First-principles data

Compound & Space group & Case & Functional & Remark & Result \\
\hline
trigonal RuI$_{3}$ & P$\bar{3}$1m & nanosheet, 2-layer slab & PBEsol+DMFT & - & highest long-lived on-site d-electron moment in the paramagnetic (PM) phase 0.643 Bohr magnetons; maximum short-time (τ = 0) d-shell moment 1.480 Bohr magnetons; m*/m$_{band}$ 1.744 \\
TiMnIrSn & F-43m & (110) surface, 6.5 Å film & PBEsol+DMFT & - & highest long-lived on-site d-electron moment in the paramagnetic (PM) phase 3.705 Bohr magnetons; maximum short-time (τ = 0) d-shell moment 3.804 Bohr magnetons \\
tetragonal SrCr$_{2}$As$_{2}$ & I4/mmm & - & PBEsol+DMFT & not the ground state & highest long-lived on-site d-electron moment in the paramagnetic (PM) phase 3.162 Bohr magnetons; maximum short-time (τ = 0) d-shell moment 3.516 Bohr magnetons \\
hexagonal TaNbC$_{2}$ & P$\bar{6}$m2 & Sn-on-Nb substitution, substituted fraction x = 1/8 & PBEsol+DMFT & - & highest long-lived on-site d-electron moment in the paramagnetic (PM) phase 0.083 Bohr magnetons; maximum short-time (τ = 0) d-shell moment 1.661 Bohr magnetons \\
trigonal Mo$_{8}$Cr$_{4}$S$_{8}$AsSe$_{15}$ & P3m1 & - & PBEsol+DMFT & - & highest long-lived on-site d-electron moment in the paramagnetic (PM) phase 0.959 Bohr magnetons; maximum short-time (τ = 0) d-shell moment 2.240 Bohr magnetons \\
monoclinic WV$_{2}$MoSe$_{8}$ & Cm & - & PBEsol+DMFT & - & highest long-lived on-site d-electron moment in the paramagnetic (PM) phase 0.404 Bohr magnetons; maximum short-time (τ = 0) d-shell moment 1.834 Bohr magnetons; m*/m$_{band}$ 1.349 \\
cubic Ti$_{2}$CrIr & Fm$\bar{3}$m & - & PBEsol+DMFT & - & highest long-lived on-site d-electron moment in the paramagnetic (PM) phase 0.815 Bohr magnetons; maximum short-time (τ = 0) d-shell moment 2.131 Bohr magnetons \\
wolframite-type NiMoO$_{4}$ & P2/c & Co-on-Ni substitution, substituted fraction x = 1/4 & PBEsol+DMFT & not the ground state & highest long-lived on-site d-electron moment in the paramagnetic (PM) phase 2.785 Bohr magnetons; maximum short-time (τ = 0) d-shell moment 2.830 Bohr magnetons \\
cubic Hf$_{2}$FeIr & Fm$\bar{3}$m & Co-on-Fe substitution, substituted fraction x = 1/8 & PBEsol+DMFT & - & highest long-lived on-site d-electron moment in the paramagnetic (PM) phase 1.061 Bohr magnetons; maximum short-time (τ = 0) d-shell moment 1.913 Bohr magnetons \\
tetragonal PtNi$_{5}$Ga$_{2}$ & I4/mmm & - & PBEsol+DMFT & - & highest long-lived on-site d-electron moment in the paramagnetic (PM) phase 0.207 Bohr magnetons; maximum short-time (τ = 0) d-shell moment 1.017 Bohr magnetons \\
hexagonal Ta$_{9}$Co$_{2}$S$_{6}$ & P$\bar{6}$2m & Fe-on-Co substitution, substituted fraction x = 1/4 & PBEsol+DMFT & - & highest long-lived on-site d-electron moment in the paramagnetic (PM) phase 0.216 Bohr magnetons; maximum short-time (τ = 0) d-shell moment 1.732 Bohr magnetons \\
Fe4PtNi3 & P4/mmm & - & PBEsol+DMFT & - & highest long-lived on-site d-electron moment in the paramagnetic (PM) phase 2.354 Bohr magnetons; maximum short-time (τ = 0) d-shell moment 2.658 Bohr magnetons \\
rhombohedral Cr$_{2}$HfZrN$_{4}$ & R3m & Ni-on-Cr substitution (site 1 of 2), substituted fraction x = 1/8 & PBEsol+DMFT & - & highest long-lived on-site d-electron moment in the paramagnetic (PM) phase 2.606 Bohr magnetons; maximum short-time (τ = 0) d-shell moment 2.888 Bohr magnetons \\
rhombohedral Ti$_{8}$C$_{4}$NO$_{3}$ & R$\bar{3}$m & - & PBEsol+DMFT & - & highest long-lived on-site d-electron moment in the paramagnetic (PM) phase 0.070 Bohr magnetons; maximum short-time (τ = 0) d-shell moment 1.508 Bohr magnetons \\
triclinic CsVS$_{3}$ & P$\bar{1}$ & Ba-on-Cs substitution, doped with 25% barium & PBEsol+DMFT & - & highest long-lived on-site d-electron moment in the paramagnetic (PM) phase 0.767 Bohr magnetons; maximum short-time (τ = 0) d-shell moment 1.899 Bohr magnetons \\
tetragonal MgTiCu$_{4}$ & P4/mmm & neutral antisite Mg on the Ti sublattice, supercell of 24 atoms & PBEsol+DMFT & - & highest long-lived on-site d-electron moment in the paramagnetic (PM) phase 0.390 Bohr magnetons; maximum short-time (τ = 0) d-shell moment 1.700 Bohr magnetons \\
fluorite-type CoSi2 & Fm-3m & - & PBEsol+DMFT & - & highest long-lived on-site d-electron moment in the paramagnetic (PM) phase 0.000 Bohr magnetons; maximum short-time (τ = 0) d-shell moment 1.273 Bohr magnetons \\
Rh2O3(II)-type Fe$_{2}$O$_{3}$ & Pbcn & - & PBEsol+DMFT & - & highest long-lived on-site d-electron moment in the paramagnetic (PM) phase 4.721 Bohr magnetons; maximum short-time (τ = 0) d-shell moment 4.746 Bohr magnetons \\
MoVS4 & - & neutral V-on-Mo antisite in a sheet, 36-atom cell & PBEsol+DMFT & - & highest long-lived on-site d-electron moment in the paramagnetic (PM) phase 0.419 Bohr magnetons; maximum short-time (τ = 0) d-shell moment 1.799 Bohr magnetons \\
trigonal Ti$_{2}$MnTe$_{6}$ & P$\bar{3}$m1 & - & PBEsol+DMFT & - & highest long-lived on-site d-electron moment in the paramagnetic (PM) phase 3.140 Bohr magnetons; maximum short-time (τ = 0) d-shell moment 3.367 Bohr magnetons \\
Ti2NbZn3 & P4/mmm & (110) surface, 6.0 Å film & PBEsol+DMFT & - & highest long-lived on-site d-electron moment in the paramagnetic (PM) phase 0.855 Bohr magnetons; maximum short-time (τ = 0) d-shell moment 1.920 Bohr magnetons; m*/m$_{band}$ 1.524 \\
Fe$_{3}$Ga & - & (10$\bar{1}$0)-oriented slab, ≈13 Å thick, Fe → Ti substitution at the outermost Fe sites & PBEsol+DMFT & - & highest long-lived on-site d-electron moment in the paramagnetic (PM) phase 1.624 Bohr magnetons; maximum short-time (τ = 0) d-shell moment 2.238 Bohr magnetons \\
IrCo$_{2}$Al & - & (110)-oriented slab, ≈7 Å thick, Al → Ga substitution at the outermost Al sites & PBEsol+DMFT & - & highest long-lived on-site d-electron moment in the paramagnetic (PM) phase 0.523 Bohr magnetons; maximum short-time (τ = 0) d-shell moment 1.524 Bohr magnetons; m*/m$_{band}$ 1.547 \\
Fe6Ni8AlGa & Cmmm & - & PBEsol+DMFT & - & highest long-lived on-site d-electron moment in the paramagnetic (PM) phase 2.124 Bohr magnetons; maximum short-time (τ = 0) d-shell moment 2.517 Bohr magnetons \\